DFT-PBEsol gives Ba2CdWO6 in I4/m a density of 7.72 g/cm³.

DFT-r2SCAN predicts that Cs2CrVF6 in I4/mmm has a density of 4.92 g/cm³, an energy above competing phases of 73 meV/atom and a cohesive energy of 4.44 eV/atom.

r²SCAN+U predicts that Ba2La2Mn4O11 in I4/mmm has a density of 6.38 g/cm³ and an energy above competing phases of 12 meV/atom.

r²SCAN+rVV10 predicts that RbMoNS2 in Cmcm has a density of 3.47 g/cm³, an energy above competing phases of 158 meV/atom and a cohesive energy of 4.34 eV/atom.

DFT-r2SCAN gives KNaTl2S4 in P4/mcc a density of 5.02 g/cm³, an energy above competing phases of 28 meV/atom and a cohesive energy of 2.95 eV/atom.

r²SCAN+U+rVV10 predicts that Mn2AsBr in R-3m has a density of 4.25 g/cm³.

DFT-r2SCAN predicts that Nb3Cu2As4 in R3m has a density of 7.74 g/cm³, a cohesive energy of 4.73 eV/atom and a states at Fermi level of 0.327 per eV per atom.

r²SCAN+rVV10 gives ZrBr (zirconium monobromide) in R-3m a density of 5.66 g/cm³, an energy above competing phases of -55 meV/atom, a cohesive energy of 4.91 eV/atom and a states at Fermi level of 0.16 per eV per atom.